Calculated properties

## interstitial O in amorphous In-Ga-Zn oxide (In:Ga:Zn = 5:1:6), at a site where it rests at charge 0 as a peroxide ion, with O bonded to Zn at 2.00 Å, In at 2.18 Å, and O bonded to Zn at 2.05 Å, In at 2.20 Å, In at 2.34 Å, Fermi level at the conduction band minimum, against ½O2
r2SCAN results
remark: a learned potential made the glass; not checked against measurements, and a related check on crystals missed; one site in one model
formation energy of the defect in the 0 charge state: 0.85 eV

## rhombohedral Bi2Te3 (space group R-3m), interstitial C, with the pure elements as reservoirs
rev-vdW-DF2 with HSE06 band edges results
remark: a lower state may be missing; not checked against measurements
defect formation energy at mid-gap: 4.38 eV
preferred defect charge q with the electron chemical potential at mid-gap: -2 e

## a single Sb adatom on bare GaN(10-10), unreacted with the surface
rev-vdW-DF2 results
remark: the same calculation in r2SCAN+rVV10 missed its lab check
adsorption energy relative to the isolated gas-phase atom (positive = exothermic): 2.44 eV

## CN(ads) on hex. MoSi$_2$(10$\bar{1}$1) (Si-term.)
optB88-vdW//rev-vdW-DF2 results
remark: the same calculation in rev-vdW-DF2 missed its lab check; the surface itself rearranges
E$_f$ [CH$_4$(g)/NH$_3$(g)/H$_2$(g) reference]: 1.79 eV

## the gas-phase dissociative ionization e⁻ + GaHFCl → GaFCl + H⁺ + 2 e⁻
ωB97M-V//ωB97X-D3(BJ) results
remark: not checked against measurements
thermodynamic threshold energy at 0 K: 16.77 eV

## fluorinated (10$\bar{1}$0)-oriented wurtzite ZnO, fluorine areal density 11.9×10¹⁴ cm⁻², reaction Zn(tfac)* + F* → Zn vacancy + ZnF(tfac)(g) (tfac = trifluoroacetylacetonate) at a top Zn atom (originally bonded to 4 F and 1 O), 1.34 nm² surface cell
HSE06-D3(BJ)//r2SCAN+rVV10 results
remark: not checked against measurements; the surface is metastable, as it has a lower form
desorption energy (E$_{des}$) of the etch product: 2.38 eV

## hydrogen interstitial defect in amorphous In-Ga-Zn oxide of metal composition In:Ga:Zn = 2:1:2, sample #7, 161 atoms
DD-PBE0 + transition-state theory with r2SCAN prefactors results
remark: a learned potential made the glass; the activation energy is too high, to judge by measurements
log10 of the defect diffusion coefficient in cm²/s for charge state +1 at 100 °C: -19.7
log10 of the defect diffusion coefficient in cm²/s for charge state +1 at 200 °C: -15.7
log10 of the defect diffusion coefficient in cm²/s for charge state +1 at 300 °C: -13.1
log10 of the defect diffusion coefficient in cm²/s for charge state +1 at 400 °C: -11.2

## initially bare Y$_2$O$_3$(111) slab in the bixbyite structure with 1.5 O/nm² removed and 2 Cl added in place of each, reaction O(surface) + Cl2(g) → 2 Cl(surface) + 1/2 O2(g), 1.94 nm² surface cell
rev-vdW-DF2//r2SCAN+rVV10 results
remark: not checked against measurements
mean reaction energy between zero coverage and this coverage: -2.73 eV

## Ge (germanium) (space group P6$_3$/mmc), γ-line for a rigid shift of 1/3[$\bar{1}$2$\bar{1}$0] on the (10$\bar{1}$0) plane, slip plane in the smaller of the interplanar spacings, 1.15 Å
PBEsol on r2SCAN geometries results
remark: not checked against measurements
unstable SFE with out-of-plane relaxation only: 1847 mJ/m²

## Al(CH$_3$CH(CH$_2$)CH$_3$)2(Cp)* → Al(CH$_3$CH(CH$_2$)CH$_3$)2* + (Cp)* on the Al/Ir-terminated IrAl(110) surface
harmonic transition-state theory on optB88-vdW//rev-vdW-DF2 results
remark: the same calculation in rev-vdW-DF2 missed its lab check on barriers
decadic logarithm of the forward rate coefficient in s⁻¹ at 200 °C: 12.3
decadic logarithm of the forward rate coefficient in s⁻¹ at 300 °C: 12.5
decadic logarithm of the forward rate coefficient in s⁻¹ at 400 °C: 12.7
log₁₀(k_−1/s⁻¹), reverse step, per site with θ = 1 for each reacting adsorbate, T = 300 °C: 9.0
base-10 logarithm of the reactive sticking coefficient at 300 °C: 0.0

## the gas-phase ion-pair formation e⁻ + LaCl2(OiPr) → LaCl(OiPr)⁺ + Cl⁻ + e⁻
PBE0-D3(BJ)//ωB97X-D3(BJ) results
remark: not checked against measurements
thermodynamic threshold energy at 0 K: 6.92 eV

## otherwise H-passivated Si(001)-2×1 surface with rebonded SB steps, reaction GeCl2(g) → GeCl2* (addition to dangling bonds; the Ge atom bridges the two sites) at the two atoms of the upper terrace's last dimer (bare Si and bare Si), 4.73 nm² surface cell
HSE06-D3(BJ)//r2SCAN+rVV10 with a ωB97M-V cluster correction results
remark: not checked against measurements
reaction energy with the separated reactants as the zero of energy, to the product: -1.71 eV

## fourth transition state in the aqueous cleavage of the Si-N bond of SiF3-NH2 (a cluster model of silicon nitride) by HF, 3 further explicit waters, etchant at 1 mol/L, associative path; at this point: Si-N breaks and 3 H transfers
ωB97M-V/SMD//B3LYP-D4 results
Si–N(leaving group) Wiberg bond index: 0.10
central Si atomic charge (IAO): 2.03 e
partial charge on the leaving nitrogen from intrinsic atomic orbital analysis: -0.85 e

## amorphous In-Ga-Zn-O (In:Ga:Zn = 1:3:2), O atom (bonded to 3 Ga; 3.01 Å from the defect) at an O vacancy (charge +2; the missing O was bonded to 1 Ga and 2 Zn; nearest metals Zn at 2.4 Å, Zn at 2.6 Å, Ga at 2.8 Å, Ga at 3.4 Å and Ga at 3.4 Å)
LAK on r2SCAN geometries results
remark: such values missed their lab check; a learned potential made the glass
¹⁷O NMR quadrupolar coupling parameter C_Q: 5.74 MHz

## vapor-phase oxidative addition (OA) step RhCl(CO) + Si$_2$H$_6$ → Rh(SiH$_3$)$_2$Cl(CO)
CCSD(T)//ωB97X-D3(BJ) results
remark: the same calculation in ωB97M-V missed its lab check on transition metals' reaction enthalpies
Δ$_r$H(298 K): -258.6 kJ/mol

## the gas-phase dissociation Ag(CO)⁺ → Ag + CO⁺
ωB97M-V//ωB97X-D3(BJ) results
remark: not checked against measurements
dissociation energy (T = 0 K): 7.93 eV

## clean Mo(110) surface, surface Mo atom (bonded to H and 10 Mo, and to Al of the adsorbate; 0.1 Å above the adsorbate-free surface's top heavy atom) beside reacted AlHMe2 (split into CH3Al (on Mo), H (on Mo) and CH3 (on Mo)), surface concentration Γ = 0.89 nm⁻²
r2SCAN ΔSCF on r2SCAN+rVV10 geometries results
remark: its lab check passed, but had no case like this; other products may be lower
molybdenum 3d5/2 electron binding energy below the Fermi level after calibration against a single experimental peak: 227.75 eV
Mo 3d5/2 relative binding energy (substrate line set to zero): -0.15 eV
Mo 3d5/2 XPS shift due to initial-state effects, measured from the substrate's own peak: -0.05 eV
relaxation contribution to the Mo 3d5/2 chemical shift with respect to the substrate peak: -0.10 eV

## an isolated pair of neutral He and Zn atoms, lowest electronic state found, relative to the separate atoms
scalar-relativistic ωB97M-V results
remark: not checked against measurements
V(r = 0.05 Å): 11769.2 eV
V(r = 0.07 Å): 7389.8 eV
V(r = 0.1 Å): 4340.6 eV
V(r = 0.125 Å): 3039.6 eV
V(r = 0.15 Å): 2227.2 eV
V(r = 0.2 Å): 1287.7 eV

## step AlF(ad) + H(ad) → HF(ad) + Al(ad) on the Ru (0001) facet
optB88-vdW//rev-vdW-DF2 results
remark: the same calculation in rev-vdW-DF2 missed its lab check; only an estimate, as no saddle converged; the top lies below the separated reactants or products
energy barrier measured from the isolated adsorbed reactants: 2.41 eV

## H_i (intralayer) in free-standing monolayer 2H-MoS$_2$
rev-vdW-DF2 results
favored charge state with the Fermi energy at the gap centre: 1 e

## vulcanite cupric telluride, r2SCAN-optimized geometry with lattice parameters a < b < c
HSE06 + Boltzmann transport with a constant mean free path results
remark: the same calculation in r2SCAN missed its lab check; without dispersion, so weakly bound layers or chains may lie too far apart; the lattice has imaginary phonons at 295 K in one or more functionals; so anisotropic that a polycrystal's value can lie far from the mean; numerically unsure, as it hardly conducts in one direction
295 K ordinary Hall coeff. (low field, B along a, − for electrons, + for holes): -0.956 ×10⁻¹⁰ m³/C
weak-field ordinary Hall coefficient at 295 K with the magnetic field along the b axis: -2.10 ×10⁻¹⁰ m³/C
initial slope dρ_H/dB of the ordinary Hall resistivity at 295 K for B ∥ c (negative if electron-like): 1.01 ×10⁻¹⁰ m³/C
directional mean of the ordinary Hall coefficient for ω$_{cτ}$ ≪ 1 at 295 K (R$_H$ < 0 for electrons): -0.683 ×10⁻¹⁰ m³/C

## adsorbate-free (111) surface of CoSi$_2$ with Si/Co/Si as its top three atomic layers, surface Co atom (bonded to H and 7 Si; 0.6 Å below the adsorbate-free surface's top heavy atom) beside reacted B2H6 (split into B2H5 (on Co and Si) and H (on Co)), surface concentration Γ = 0.91 nm⁻²
r2SCAN ΔSCF on r2SCAN+rVV10 geometries results
remark: its lab check passed, but had no case like this; its calibration, in a metal, may not carry over; other products may be lower
cobalt 2p3/2 electron binding energy below the Fermi level after calibration against a single experimental peak: 778.50 eV

## gaseous GeS, name: germanium monosulfide
ωB97X-D3(BJ) results
Hirshfeld charge of the germanium atom: 0.28 e
Hirshfeld charge of the sulfur atom: -0.28 e

## bare W(110), C atom (bonded to H, N and C) of intact adsorbed pyridine, coverage 0.88 per nm²
r2SCAN on r2SCAN+rVV10 geometries results
ground-state Bader charge of C: 0.26 e
Bader charge of C with the core hole (hole charge included): -0.81 e
extra electrons in the adsorbate's Bader volumes with the core hole relative to the ground state (overestimate of charge transfer): 0.84

## Al at the Σ5 (210)[001] symmetric tilt grain boundary in fcc Rh, substituting for Rh, 3.1 solute atoms per nm²
LAK + Landauer transport results
remark: the same calculation in r2SCAN missed its lab check on pure metals' clean boundaries; may not be converged
RA_doped − RA_clean: 0.207 fΩ m²
specific resistance: 0.509 fΩ m²
R̄: 54.7 %
G/A (Landauer): 1.074 ×10¹⁵ S/m²

## short-circuited TaC(111)/wz-Al$_{0.67}$Sc$_{0.33}$N(0001)/TaC(111) heterostructure with each electrode terminated by its C plane, 8 cation layers thick, ordered alloy with zigzag minority-cation chains, rock-salt TaC strained to match the film, abrupt single-domain model, interface with the polarization pointing away from it
r2SCAN+rVV10 results
remark: not checked against measurements
2D density of Sc(film)···Ta(electrode) close contacts: 10.9 per nm²
length of the shortest contact between scandium in the film and tantalum in the electrode: 3.24 Å
average Sc(film)–Ta(electrode) contact distance: 3.26 Å

## loss of one Br atom from adsorbed SiBrCl$_3$ to the surface, forming SiCl$_3$* and Br*, on Si-terminated Mo$_3$Si(110)
rev-vdW-DF2 results
remark: DFT didn't follow the whole path
transition-state Si–Br bond length for the bond being broken: 2.34 Å
rigid-slab imaginary frequency at the first-order saddle point, given as a positive number: 88 1/cm
net charge on the adsorbate at the saddle point (Bader partitioning): -0.23 e
ΔE$_{ZPE}$‡ for the forward reaction: -0.02 eV

## SiO$_2$/Si$_{0.5}$Ge$_{0.5}$(001) strained to Si, Si dangling bond (backed by two Si and one Ge, a model of the Pb1 centre) near the interface, 1.0 Å into the Si0.5Ge0.5 from interface 1, total charge 0, reaction: Si-H → bare Si + H in a nearby bond
HISS results
remark: one path at one site in one model; the same calculation in HSE06 missed its lab check
forward reaction barrier: 2.92 eV
back-reaction barrier, E$_b$,rev: 0.77 eV
ΔE$_{rxn}$: 2.15 eV

## bare (0001)-oriented α-Al$_2$O$_3$ substrate, ordered monolayer of the carboxylic acid C7H6O2 (R-COOH → RCOO* + H*, R = phenyl, H* on a surface anion), packing density 5.11 molecules/nm², 2 per supercell
r2SCAN+rVV10 on rev-vdW-DF2 geometries results
remark: this kind of calculation missed its lab check; such changes were mostly too negative
ΔWF upon coating (vacuum-level offset, band bending not included): -1.69 eV

## the reaction Ir(CH2CHCH2)2(CH2CHCH)* → Ir(CH2CHCH2)2* + CH2CHCH* on Ir(111)
r2SCAN+rVV10//rev-vdW-DF2 results
remark: this method puts whole depositions too far uphill
reaction energy relative to isolated adsorbed species, without coadsorbate interactions: -0.60 eV

## beta-trisilicon tetranitride, $\mathrm{Au_{Si}}$ center, charge -2, spin 1/2, about C1 symmetry, nucleus: N with 2 Si at 1.65 Å and 1 Au at 2.04 Å, 2.04 Å from the atom with the most spin
HSE06 results
¹⁴N HFC principal value A$_{ii}$ (lowest in magnitude): 11.9 MHz
principal component of A(¹⁴N) with the second-largest magnitude: 12.2 MHz
¹⁴N hyperfine A-tensor eigenvalue with the largest absolute value: 24.5 MHz
core-polarization correction to the ¹⁴N Fermi-contact hyperfine coupling: -3.66 MHz

## adatom of Se on free-standing monolayer WSe2 (2H) under 2% biaxial compression
r2SCAN+rVV10 results
remark: such values missed their lab check
E(0/−) - E$_{VBM}$: 1.88 eV
E$_{CBM}$ - E(0/−): -0.11 eV
defect level ε(0/-1) with respect to the vacuum level: -3.39 eV